Computed values

r2SCAN+rVV10 run on α-cristobalite SiO2(101) with 4.9 Cl per nm², etch step (*O)3SiCl + HCl(g) → (*O)2SiCl2 + *OH (HCl breaking the Si-O back bond), 1.63 nm² cell (remark: this method missed its lab check on barriers) finished: activation barrier (from the adsorbed state) = 1.61 eV, transition-state energy (relative to the separated reactants) = 1.42 eV, reverse barrier = 0.63 eV, overall barrier (largest rise from any state to a later one) = 1.61 eV
RPBE//rev-vdW-DF2 run on CHCC_ads → CH_ads + C2_ads on ScSi(010) (Sc/Si-term., c < a < b) finished: activation barrier from the adsorbed reactant = 1.49 eV
HSE06 on r2SCAN+rVV10 geometries run on anatase polymorph of TiO2 doped substitutionally with 1 Zn (for Ti) and interstitially with 2 H per 16 formula units, most favorable arrangement found, no external stress (remark: the same calculation in r2SCAN+rVV10 missed its lab check; the rutile cell can't hold a distortion that may lower it; these methods wrongly put other TiO2 phases below rutile) finished: energy relative to the rutile phase = -56.3 meV per formula unit
binary-encounter-Bethe (BEB) theory on G0W0 levels//ωB97X-D3(BJ) run on gaseous WF5, name: tungsten pentafluoride (remark: not checked against measurements) finished: peak total electron-impact ionization cross section = 9.99 Å², electron energy at the peak of the ionization cross section = 114 eV
HISS run on H interstitial near where Al2O3 meets the (0001) face of Al0.25Ga0.75N, 0.9 Å into the Al0.25Ga0.75N from interface 2, the N face, (000-1), of Al0.25Ga0.75N against Al2O3, bonded to 1 N at charge +1, bonded to 2 Al at charge -1, Fermi level at the VBM of Al0.25Ga0.75N, against H2 molecules (remark: one site in one model; its depth differs with its charge; not checked against measurements) finished: formation energy (charge -1) = 4.77 eV
HSE06 on r2SCAN+rVV10 geometries run on HfO2:(Mg,Ta) in the polar Pca2₁ phase, on 6.25% and 12.5% of cation sites respectively, 0 GPa, one Hf26Ta4Mg2O64 quasirandom supercell, spatially uniform +P to −P switching, tetragonal pathway (remark: not checked against measurements; the tetragonal structure is distorted) finished: switching barrier = 62.6 meV per formula unit
rev-vdW-DF2 run on Nb(110) (clean surface), ordered monolayer of the carboxylic acid C9H18O2 (R-COOH → RCOO* + ½ H2, R = octyl), 3.72 molecules/nm², 2 per cell (remark: this kind of calculation missed its lab check; such changes were mostly too negative; a carboxylate has bent over, and binds through its carbon too) finished: change in work function on coating = -1.02 eV
rev-vdW-DF2 run on SiClN(CH3)2* dissociating to N(CH3)2* + SiCl* on Mo/Si-terminated tetragonal MoSi2 (110) finished: N-Si distance in the transition state (breaking bond) = 2.64 Å, magnitude of the transition state's imaginary frequency (rigid slab) = 148 cm-1, net Bader charge on the adsorbate in the transition state = -0.65 e, zero-point correction to the forward barrier = -0.07 eV
r2SCAN meta-GGA run on B substituting for Si at the metastable form of the coincidence interface of Si-terminated NiSi2(111) with O-terminated α-quartz SiO2(0001), solute replacing Si, d = 0.7 Å from the interface plane, solute density 1/0.88 nm⁻², coincidence cell 7:4, twist 19.1°, ε(SiO2) = 2.4%, 2.4% (remark: not checked against measurements; an idealized interface, with no sites tried inside the SiO2; the partner has distorted; the clean interface may be only metastable) finished: segregation energy from a substitutional site in bulk NiSi2 (negative if bound) = -1.05 eV
rev-vdW-DF2 run on W(110) (clean surface), ordered monolayer of the carboxylic acid C8H8O2 (R-COOH → RCOO* + ½ H2, R = benzyl), 3.54 molecules/nm², 1 per cell (remark: not checked against measurements) finished: reaction energy per molecule (from the uncoated surface and the gas, negative if favourable) = -2.64 eV, reaction energy per area (from the uncoated surface and the gas, negative if favourable) = -9.3 eV/nm², work function of the uncoated surface = 5.10 eV
HSE06 hybrid DFT run on rutile SnO2, Sb_Sn-In_Sn complex, lowest-energy configuration for each charge state (remark: not checked against measurements) finished: transition level above valence band (+1/0) = 0.27 eV, pressure coefficient of the transition level's height above the valence band (+1/0) = -7 meV/GPa, pressure coefficient of the transition level's depth below the conduction band (+1/0) = 62 meV/GPa
r2SCAN + harmonic transition-state theory run on TiSi2 (space group Cmcm, No. 63), diffusion of interstitial P, kick-out configuration with P in place of Si at the energy minimum, transport along the fastest axis [001], 1 bar P2 atmosphere, hypothetical dilute solution with no compound forming (remark: not checked against measurements; the lowest interstitial has a host atom off its site, which may take a high barrier to reach; in the undisturbed crystal it would dissolve less, bind to vacancies more strongly and perhaps move faster; one saddle of the network is mostly a move of host atoms, with an assumed prefactor; a lower path may have been missed; reaching this path from the most stable site may cost more) finished: log10 of the permeability in atoms/(m s) (100 °C) = -42.2, log10 of the permeability in atoms/(m s) (400 °C) = -15.8, log10 of the permeability in atoms/(m s) (800 °C) = -3.5
r2SCAN meta-GGA run on non-crystalline Ga-Zn oxide of metal composition Ga:Zn = 1:5, Ga atom (bonded to 4 O; 3.32 Å from the defect) at an O vacancy holding one H (charge -1; as H on metal; the missing O was bonded to 2 Ga and 1 Zn; nearest metals Ga at 1.6 Å, Zn at 2.0 Å, Ga at 2.9 Å, Zn at 3.0 Å and Zn at 3.3 Å) (remark: such values missed their lab check; a learned potential made the glass; metals trap two of the electrons, and in HSE06 such forms are almost never as stable as charge +1) finished: quadrupole coupling C_Q of ⁷¹Ga = -18.9 MHz, field-gradient asymmetry η = 0.73
r2SCAN meta-GGA run on zinc blende InP, Sn_In-C_P complex, charge 0, C3v symmetry, atom: the defect's C, with 1 Sn and 3 In as neighbours finished: on-site force constant (stiffest axis, with all other atoms held) = 12.0 eV/Å², on-site force constant (middle axis, with all other atoms held) = 10.6 eV/Å², on-site force constant (softest axis, with all other atoms held) = 10.6 eV/Å²
RPBE run on Zn solute atom at a CSL interface of Mo(110) and Ru(0001), 1.05 nm² of interface per solute atom, supercell with 15:16 surface cells, rotation angle 24.7°, in-plane strains in Ru of 3% and 0.9% (remark: not checked against measurements; an idealized interface, with no sites tried inside the Ru) finished: segregation energy from a substitutional site in bulk Mo (negative if bound) (most stable site) = -0.45 eV
transition-state theory on r2SCAN+rVV10 run on single-atom Ga on monolayer h-BN (remark: this method missed its lab check on barriers; the search for paths was incomplete; only a scale, as the barrier is under 3 kT) finished: rate per path of hopping in the easiest direction (25 °C) = 3.5e+11 s⁻¹, rate per path of hopping in the easiest direction (100 °C) = 4.1e+11 s⁻¹, rate per path of hopping in the easiest direction (250 °C) = 4.9e+11 s⁻¹, rate per path of hopping in the easiest direction (400 °C) = 5.4e+11 s⁻¹